First-principles data

According to r2SCAN+rVV10, MgCdTeSe in R3m, rhombohedral has a net magnetic moment of 0.0 μB per atom.
According to r2SCAN, CaMgB4 in Cmmm has a calculated band gap of 0.0 eV.